MnCo2NiO6 [R3, No. 146] was studied in r2SCAN+U, where its largest atomic moment equals 2.66 μB, its magnetisation equals 0.00 T and its lead of parallel spins over the best other order equals -11 meV per magnetic atom.
TiSe (titanium monoselenide) [P-6m2, No. 187] was studied in DFT (r2SCAN), where its computed band gap equals 0.00 eV.
Within r2SCAN+rVV10, Hg3SO4 [C2, No. 5] is found to have a formation energy of -0.90 eV/atom.
BeLiI3 [C2/m, No. 12] was studied in r2SCAN+rVV10, where its net magnetic moment equals 0.00 μB/atom.
GdF3 (gadolinium fluoride) [P6_3/m, No. 176] was studied in harmonic phonons (r2SCAN, with PBEsol's Born charges), where its lowest optical phonon at Γ (negative if imaginary) by r2SCAN equals 116 cm⁻¹, its highest phonon at Γ without the LO shift by r2SCAN equals 460 cm⁻¹, its lowest phonon among the waves that double the cell (negative if imaginary) by r2SCAN equals 36 cm⁻¹, its most imaginary phonon (negative, or 0 if there is none) by r2SCAN equals 0 cm⁻¹, its top of the phonon spectrum by r2SCAN equals 462 cm⁻¹ and its mean phonon frequency by r2SCAN equals 260 cm⁻¹.
Within an optimally tuned hybrid (PBE-based, with a spin-orbit correction), In2CaN2 [P6_3/mmc, No. 194] is found to have a computed excess of the least direct gap over the band gap, by the optimally tuned hybrid of 0.00 eV.
Within DFT (r2SCAN), Na2Ca5I12 [P-1] is found to have a computed band gap of 4.19 eV.
Within DFT (r2SCAN), Hg2GeO4 [Fddd, No. 70] is found to have an electronic permittivity by r2SCAN of 4.60.
Ta8Nb [I4/mmm] was studied in r2SCAN, from the optical spectrum, where its plasma energy of the free electrons equals 8.09 eV.
Within DFT (r2SCAN), AuGa4 [Ccce] is found to have a density of 8.58 g/cm³, an energy above competing phases of 78 meV/atom, a cohesive energy of 3.01 eV/atom and a states at Fermi level of 0.32 per eV per atom.
Within DFT (r2SCAN), Al2Au3La [P6/mmm, No. 191] is found to have a highest vibration at Γ, without the longitudinal shift of 312 cm⁻¹ and a lowest optical vibration of -22 cm⁻¹.
Within r2SCAN+rVV10, BiCoTh [F-43m, No. 216] is found to have a density of 11.70 g/cm³, an energy above competing phases of 62 meV/atom and a cohesive energy of 5.08 eV/atom.
Within r2SCAN+rVV10, AcOI (actinium oxyiodide) [P4/nmm, No. 129] is found to have a lowest optical vibration of 68 cm⁻¹, a highest vibration at Γ, with the longitudinal shift of 498 cm⁻¹, a total width of the hyperbolic ranges of 205 cm⁻¹ and a lowest polar vibration of 74 cm⁻¹.
Co4ZrScSi4 [P4/mmm, No. 123] was studied in DFT (r2SCAN), where its net magnetic moment equals 0.00 μB/atom.
KC4N3 [R32] was studied in HSE06+D3, where its volume equals 18.6 Å³/atom.
BiAuNa [F-43m, No. 216] was studied in anisotropic Eliashberg theory in PBEsol, where its superconducting temperature by anisotropic Eliashberg theory equals 0.0 K.